{"compound": "SiO2 (amorphous, Si-CH3 coverage 4.1 nm⁻²)", "system": "etch step (*O)3Si(CH3) + HF(g) + NH3(g) → (*O)3SiF + CH4(g) + NH3(g) (HF replacing CH3, with NH3 as the proton's relay), at the Si that starts bonded to O at 1.62, O at 1.64, O at 1.67 and C at 1.85 Å, whose 1.85 Å bond breaks, 1.45 nm² cell", "method": "r2SCAN+rVV10", "remark": "not checked against measurements; one patch of a glass that a learned potential made; one site of one small amorphous model", "co-adsorption energy of both molecules before reaction (negative if bound) [eV]": -1.14}
{"compound": "non-crystalline InGaZnO4", "system": "Zn atom (bonded to 4 O; 3.92 Å from the defect) at an O vacancy (charge 0; the missing O was bonded to 1 In and 3 Zn; nearest metals In at 1.6 Å, Zn at 1.8 Å, Zn at 2.2 Å, Zn at 2.6 Å and In at 3.2 Å)", "method": "HSE06 on r2SCAN geometries", "remark": "such values missed their lab check; a learned potential made the glass", "quadrupole coupling C_Q of ⁶⁷Zn [MHz]": 24.6}
{"compound": "gas-phase dissociative ionization e⁻ + i-C3F7CN → i-C3F7 + CN⁺ + 2 e⁻", "system": "parent molecule: heptafluoroisobutyronitrile", "method": "B2GP-PLYP-D3(BJ)//ωB97X-D3(BJ)", "remark": "this method's mean absolute error is over its lab check's limit", "thermochemical threshold energy at 0 K [eV]": 18.80}
{"compound": "amorphous Ta2O5 surface with an OH density of 4.7 nm⁻²", "system": "reaction O-H* + MoO2Cl2 → O-MoOCl2(OH)* at a full inhibitor layer of butylphosphonic acid (bound by BuPO3H2 + OH* → PC4H10O3* + H2O; 4.7 per nm²), less one molecule per cell,, 1.27 nm² cell", "method": "rev-vdW-DF2//r2SCAN+rVV10", "remark": "not checked against measurements; a surface atom is drawn up, over an unknown barrier; one patch of a glass that a learned potential made; the reference layer relaxed to a lower form; the slab has a lower form", "reaction energy (from the separated reactants to the adsorbed products) [eV]": 0.09}
{"compound": "trivalent Si center back-bonded to two Si atoms and one O atom near the Si(001)/Al2O3 interface", "system": "0.6 Å into the Si from interface 1, the upper (001) face of Si against Al2O3, total charge 0, reaction: Si• + HF → Si-F + H", "method": "HISS", "remark": "one path at one site in one model; a route with other bond changes is lower; the released atom ends up bonded, not free; not checked against measurements", "energy of the transition state relative to the neutral dangling bond alone and HF in the gas [eV]": 1.28}
{"compound": "gas-phase dissociative ionization e⁻ + Sn(OEt) → Sn⁺ + OEt + 2 e⁻", "method": "CCSD(T)//ωB97X-D3(BJ)", "remark": "not checked against measurements; a structure keeps a stray imaginary mode", "thermochemical threshold energy at 0 K [eV]": 10.32}
{"compound": "the reaction MoO* → Mo* + O* on Mo/Si-terminated tetragonal MoSi2(110)", "method": "harmonic transition-state theory on rev-vdW-DF2", "remark": "this method missed its lab check on barriers; only an estimate, as no saddle converged", "log10 of the forward rate constant in s⁻¹ (200 °C)": 4.9, "log10 of the forward rate constant in s⁻¹ (300 °C)": 6.2, "log10 of the forward rate constant in s⁻¹ (400 °C)": 7.2, "log10 of the backward rate constant in s⁻¹ (300 °C, per site at unit coverages)": 7.9}
{"compound": "a single Mo adatom at a close-packed step of Mo(110)", "method": "transition-state theory on RPBE with r2SCAN+rVV10's prefactor", "remark": "the same calculation in r2SCAN+rVV10 missed its lab check on barriers", "rate per path of descending the step by a hop (25 °C) [s⁻¹]": 5.7e-13, "rate per path of descending the step by a hop (100 °C) [s⁻¹]": 5e-08, "rate per path of descending the step by a hop (250 °C) [s⁻¹]": 0.021, "rate per path of descending the step by a hop (400 °C) [s⁻¹]": 28}
{"compound": "pristine NiAl (110) facet", "system": "Si atom (bonded to H and N, and to 2 Ni of the surface) of intact adsorbed SiH3(NEt2), coverage 1.08 per nm²", "method": "r2SCAN ΔSCF on r2SCAN+rVV10 geometries", "remark": "not checked against measurements", "core-level Si 2p3/2 binding-energy shift (relative to Si bonded to 3 H and N in gaseous SiH3(NEt2), after adding the adsorbate-free surface's work function) [eV]": -1.05, "initial-state part of the Si 2p3/2 shift (relative to Si bonded to 3 H and N in gaseous SiH3(NEt2), after adding the adsorbate-free surface's work function) [eV]": 2.05, "final-state (screening) part of the Si 2p3/2 shift (relative to Si bonded to 3 H and N in gaseous SiH3(NEt2), after adding the adsorbate-free surface's work function) [eV]": -3.10}
{"compound": "monoclinic ZrO2", "space_group": "P21/c", "system": "interstitial F next to interstitial H, charge -1, spin 1/2, about C1 symmetry, nucleus: Zr with 7 O at 2.06 to 2.23 Å, 3.42 Å from the atom with the most spin", "method": "DD-PBE0 on HSE06 geometries", "remark": "hardly checked against measurements for such a metal; this charge is never the stable one; the orbital term is left out, and may be large; the isotropic part lacks core polarization", "axial ⁹¹Zr hyperfine coupling b (A∥ = a + 2b) [MHz]": 0.99}
{"compound": "an isolated pair of neutral Be and Ba atoms", "system": "lowest electronic state found, relative to the separate atoms", "method": "scalar-relativistic LDA", "remark": "not checked against measurements", "interaction energy (0.9 Å apart) [eV]": 82.70, "interaction energy (1 Å apart) [eV]": 57.17, "interaction energy (1.1 Å apart) [eV]": 39.42, "interaction energy (1.2 Å apart) [eV]": 27.02, "interaction energy (1.3 Å apart) [eV]": 18.50, "interaction energy (1.4 Å apart) [eV]": 12.76}
{"compound": "a-Si3N4 slab terminated by NH2 (4.3 nm⁻²) and NH (4.3 nm⁻²)", "system": "(cyclopentadienyl)tris(dimethylamido)hafnium adsorbed on a full inhibitor layer of 1,2,4-triazole (bound by triazole + NH2* → C2H2N3* + NH3; 3.4 per nm²), 1.16 nm² cell, gas at 10 Pa", "method": "transition-state theory on optB88-vdW//r2SCAN+rVV10", "remark": "not checked against measurements; one patch of a glass that a learned potential made; the slab has a lower form; with estimated vibrations", "log10 of the equilibrium fractional coverage by the intact molecule, ignoring reactions (250 °C)": -7.3}
{"compound": "Pnma Rh2Si(010) with one adsorbed N atom per cell", "system": "80 Å² surface cell", "method": "r2SCAN + Boltzmann transport", "remark": "this method missed its lab check on pure metals; a wider cell would probably scatter more", "diffuseness 1 - p of electron scattering (share of drift momentum lost, 0 if specular)": 0.644, "added resistivity times thickness per surface of a thick film (averaged over current directions) [μΩ cm nm]": 15.14, "added resistivity times thickness per surface of a thick film (current along [100]) [μΩ cm nm]": 20.03, "added resistivity times thickness per surface of a thick film (current along [001]) [μΩ cm nm]": 10.25, "diffuse-scattering cross-section per defect [Å²]": 16.3, "rise in resistivity times thickness over the clean surface's, scaled to one defect per nm² [μΩ cm nm]": 3.82}
{"compound": "the gas-phase addition MoOF4 + SiH4 → Mo(SiH3)(OH)F4", "method": "transition-state theory with Eckart tunneling on ωB97M-V//ωB97X-D3(BJ)", "remark": "not checked against measurements; may be far slower at low pressure", "log10 of the rate constant in cm³ molecule⁻¹ s⁻¹ (100 °C, high-pressure limit)": -44.5, "log10 of the rate constant in cm³ molecule⁻¹ s⁻¹ (200 °C, high-pressure limit)": -37.9, "log10 of the rate constant in cm³ molecule⁻¹ s⁻¹ (300 °C, high-pressure limit)": -33.5, "log10 of the rate constant in cm³ molecule⁻¹ s⁻¹ (400 °C, high-pressure limit)": -30.4}
{"compound": "tetragonal P42/nmc phase of HfO2 with 25% Zr on cation sites, the dopants filling neighbouring cation planes one after another, planes normal to the polar phase's b axis", "system": "stress-free, Hf24Zr8O64 cell", "method": "LDA", "shortest edge of the pseudocubic cell [Å]": 5.010, "middle edge of the pseudocubic cell [Å]": 5.011, "longest edge of the pseudocubic cell [Å]": 5.104}
{"compound": "ZnO (zinc oxide)", "system": "interstitial K diffusion, path: the lowest for long-range travel within one plane, charge +1", "method": "r²SCAN", "remark": "a rival form or path lies close; not checked against measurements", "lowest principal value of the saddle's elastic dipole less the ground state's orientation average (positive if it expands the crystal) [eV]": 1.3, "middle principal value of the saddle's elastic dipole less the ground state's orientation average (positive if it expands the crystal) [eV]": 6.6, "highest principal value of the saddle's elastic dipole less the ground state's orientation average (positive if it expands the crystal) [eV]": 7.2}
{"compound": "MgO", "space_group": "Fm-3m", "system": "Cl migration by the vacancy mechanism, path: the lowest for long-range travel, on O's site, paired with a vacancy of O, charge +3", "method": "r²SCAN", "remark": "a rival form or path lies close; an unconfirmed saddle; not checked against measurements", "migration barrier at a hydrostatic volume change of -1.5% [eV]": 2.267, "migration barrier at a hydrostatic volume change of +1.5% [eV]": 2.114, "migration barrier at -2% biaxial strain in the (001) plane in the most favourable orientation [eV]": 2.256, "migration barrier at +2% biaxial strain in the (001) plane in the most favourable orientation [eV]": 1.983, "migration barrier at -1% strain under uniaxial stress along [110] in the most favourable orientation [eV]": 2.147, "migration barrier at +1% strain under uniaxial stress along [110] in the most favourable orientation [eV]": 2.050}
{"compound": "reaction Cu(acac)2(g) + 8 Al(CH3)2Cl(g) → CuAl2(s) + 2 Al(acac)(CH3)2(g) + 4 Al(CH3)Cl2(g) + 8 CH3(g)", "system": "acac: acetylacetonate", "method": "ωB97M(2) with measured sublimation enthalpies and rev-vdW-DF2's formation energy of the solid", "remark": "the same calculation in ωB97M-V missed its lab check", "reaction enthalpy at 298 K [eV]": 9.10}
{"compound": "O vacancy in the vicinity of the a-In3GaZn2O8/a-Al2O3 interface", "system": "1.7 Å into the amorphous In3GaZn2O8 from interface 2, total charge +2, reaction: H in the O vacancy + H on a nearby anion → the vacancy + H2", "method": "r2SCAN + transition-state theory with a kT/h prefactor", "remark": "one path at one site in one model; may include a change elsewhere in the stack; not checked against measurements", "log10 of the zero-point-corrected forward rate per second (at 125 °C)": -2.7, "log10 of the zero-point-corrected forward rate per second (at 400 °C)": 3.9}
{"compound": "reaction RhCl(PF3)2* + B* → Rh(PF3)2* + BCl* on the Rh(111) surface", "method": "r2SCAN+rVV10//rev-vdW-DF2", "remark": "the same calculation in rev-vdW-DF2 missed its lab check; the slab's lower magnetic state isn't used", "activation barrier from the separately adsorbed reactants [eV]": 0.63}
{"compound": "amorphous InGaZnO_x (In/Ga/Zn molar ratio 5/1/3)", "system": "O atom (bonded to 4 In at 2.08 to 2.31 Å) (the higher in coupling of 2 such), defect-free, quenched sample 3", "method": "HSE06 on r2SCAN geometries", "remark": "such values missed their lab check; a learned potential made the glass", "quadrupole coupling C_Q of ¹⁷O [MHz]": 3.20}
{"compound": "V_O at the 180° (010) domain wall in orthorhombic Pca2_1 Hf0.5Zr0.5O2", "system": "with the tetragonal pattern reversed and the polar layers in register, which is locally Pbca, cations ordered in planes that alternate along c, at +1% biaxial strain across the polar axis, charge 0, defect at (0.25, 0.25, 0.25) of the non-polar parent's cell, 4-fold O site, one defect per 53 Å² of wall", "method": "r2SCAN+rVV10", "remark": "not checked against measurements", "binding energy to the wall (positive if they attract) [eV]": 0.009, "size of its energy difference between the two domains [eV]": 0.019}
{"compound": "interstitial H in amorphous In-Ga-Zn oxide (In:Ga:Zn = 1:3:2)", "system": "mean over 5 sites with 1 Ga + 1 Zn around the site", "method": "HSE06", "remark": "a learned potential made the glass; not checked against measurements; in r2SCAN it would probably ionise first at some sites", "lowest single-hop barrier (charge -1, H moves among the metals) [eV]": 0.83}
{"compound": "aminated monoclinic HfO2(001) slab with 3.8 NH2 and 3.8 OH per nm², both in bridge sites", "system": "C atom (bonded to 3 H and C) of intact adsorbed acetic acid, coverage 0.95 per nm²", "method": "r2SCAN on r2SCAN+rVV10 geometries", "remark": "the surface is metastable, as it has a lower form; at best metastable, as a reacted form is lower; a bond of the surface opens", "Bader charge of C (ground state) [e]": -0.02, "Bader charge of C (with the core hole, counting its charge) [e]": -1.08, "adsorbate's gain of Bader electrons with the core hole (which overstates the charge transfer)": 0.22}